Computed values

Ga5 Ni1 U1 in P4/mmm by HSE (remark: not the ground state) → N(E) within ~0.2 eV of EF 0.279 states/eV per atom, near-EF spin polarization -10.60 %
Pt1 Si1 in C2/m by optB88-vdW → N(E) within ~0.2 eV of EF 0.292 states/eV per atom
Ag1 Cu1 Mn4 Pt2 in C222, (001) plane strained biaxially by +3% by HISS → N(E) within ~0.2 eV of EF 0.279 states/eV per atom, near-EF spin polarization -3.39 %, largest single-site spin moment (m_max) 4.457 μB
Ag1 In5 La1 in P4/mmm by rev-vdW-DF2 → N(E) within ~0.2 eV of EF 0.469 states/eV per atom
Au1 In1 S1 Te1 in R3m by r²SCAN → N(E) within ~0.2 eV of EF 0.261 states/eV per atom
Mn4GaSn3 in R3 by r²SCAN → N(E) within ~0.2 eV of EF 0.675 states/eV per atom, near-EF spin polarization -48.77 %, largest single-site spin moment (m_max) 3.658 μB
Co1 Fe1 Hf1 In1 in F-43m by GGA-PBEsol → N(E) within ~0.2 eV of EF 0.321 states/eV per atom, avg. Fermi velocity vF 2.277 10⁵ m/s, shear modulus (VRH average) 101.2 GPa, VRH Young's modulus 256.5 GPa, elastic constant C11 301.4 GPa, elastic constant C12 125.1 GPa
Co4 Fe5 Pt1 in P4/mmm by GGA-PBEsol (remark: doubtful) → N(E) within ~0.2 eV of EF 0.767 states/eV per atom
Au2AgCu2Sn2 in C2/m by HSE (remark: doubtful) → N(E) within ~0.2 eV of EF 0.259 states/eV per atom
Al1 Mn1 in Pm-3m, +1.5% strain along the [111] axis, no transverse cell relaxation by DFT-LDA → N(E) within ~0.2 eV of EF 1.117 states/eV per atom, avg. Fermi velocity vF 2.623 10⁵ m/s, near-EF spin polarization -82.32 %, largest single-site spin moment (m_max) 1.740 μB, strain energy per atom 2.682 meV/atom, σ (uniaxial, tension positive) 4.766 GPa [observed: unstrained Al1 Mn1 (τ, P4/mmm): ordered moment 1.94 μB (for Mn)]
Pt7 V1 in Fm-3m, at p = 4 GPa by GGA-PBEsol → N(E) within ~0.2 eV of EF 1.385 states/eV per atom, near-EF spin polarization 27.54 %, largest single-site spin moment (m_max) 1.194 μB
TiVSi in P4/nmm, on the lattice of HfVSi by DFT-LDA → N(E) within ~0.2 eV of EF 0.637 states/eV per atom
Sc4MoIr3 in I4/mmm by HSE → N(E) within ~0.2 eV of EF 0.412 states/eV per atom
Cr1 Mg6 in Fm-3m by r²SCAN (remark: not the ground state) → N(E) within ~0.2 eV of EF 0.388 states/eV per atom, shear modulus (VRH average) 15.30 GPa, VRH Young's modulus 40.46 GPa, elastic constant C11 43.29 GPa, elastic constant C12 35.34 GPa, elastic constant C44 34.23 GPa
Se1 Sn1 Te1 in C2/m by DFT-LDA (remark: doubtful: the average over energy may be far from the value at the Fermi level itself, and can even change the other way) → N(E) within ~0.2 eV of EF 0.415 states/eV per atom
Ag4 Co1 Cu1 W2 in P4/mmm by r²SCAN → N(E) within ~0.2 eV of EF 0.981 states/eV per atom
Sb1 Sc2 Sn1 in Cmcm by OFR2 → N(E) within ~0.2 eV of EF 0.384 states/eV per atom
Fe1 Mn1 in Pm-3m by MGGAC → N(E) within ~0.2 eV of EF 0.772 states/eV per atom, avg. Fermi velocity vF 3.829 10⁵ m/s, near-EF spin polarization 87.49 %, largest single-site spin moment (m_max) 3.094 μB
Pt3 Zr1 in I4/mmm by MS2 → N(E) within ~0.2 eV of EF 0.435 states/eV per atom, avg. Fermi velocity vF 4.289 10⁵ m/s
Au1 Rh1 Ta1 in I4mm by HSE12s → N(E) within ~0.2 eV of EF 0.436 states/eV per atom, avg. Fermi velocity vF 4.551 10⁵ m/s
Cs2RbRhO6 in Fm-3m, -1% biaxial strain in the (001) plane by r2SCAN-L (remark: doubtful: the average over energy may be far from the value at the Fermi level itself, and can even change the other way) → N(E) within ~0.2 eV of EF 1.379 states/eV per atom
Re1 S6 V2 in Cm by r2SCAN+rVV10 → N(E) within ~0.2 eV of EF 0.409 states/eV per atom
Al4 Pt2 Ti1 W1 in Pmm2, (001) plane strained biaxially by -2% by optB88-vdW → N(E) within ~0.2 eV of EF 0.508 states/eV per atom
Al2 Ru5 in R-3m by DFT-LDA → N(E) within ~0.2 eV of EF 1.134 states/eV per atom, near-EF spin polarization 5.79 %, largest single-site spin moment (m_max) 0.736 μB
Co1 Mo1 Ti1 in Imm2 by r2SCAN-L → N(E) within ~0.2 eV of EF 1.095 states/eV per atom, avg. Fermi velocity vF 2.374 10⁵ m/s
Cr2 Ir1 in C2/m by GGA-PBEsol → N(E) within ~0.2 eV of EF 0.952 states/eV per atom
Fe4 Ni3 Pt1 in C2 by GGA-PBEsol → N(E) within ~0.2 eV of EF 0.937 states/eV per atom, near-EF spin polarization -53.04 %, largest single-site spin moment (m_max) 2.671 μB
Al1 Cu1 Zr1 in Imma, -1.5% strain applied along the [010] axis by r²SCAN → N(E) within ~0.2 eV of EF 1.102 states/eV per atom, strain energy per atom 2.619 meV/atom, σ (uniaxial, tension positive) -3.410 GPa
Cu2 O1 in P42/mnm by DFT-LDA → N(E) within ~0.2 eV of EF 0.104 states/eV per atom
In5 Pd1 in P4/mmm, -0.75% strain applied along the [110] axis by r2SCAN+rVV10 → N(E) within ~0.2 eV of EF 0.351 states/eV per atom, strain energy per atom 0.221 meV/atom, σ (uniaxial, tension positive) -0.399 GPa
TaW2N3 in R32 by SCAN → N(E) within ~0.2 eV of EF 0.441 states/eV per atom
MgLa2Cu3Al4 in P-4m2, -2.4% biaxial strain in the (100) plane by r²SCAN → N(E) within ~0.2 eV of EF 0.593 states/eV per atom, strain energy per atom 10.44 meV/atom, half-trace of the in-plane stress tensor (compression negative) -3.780 GPa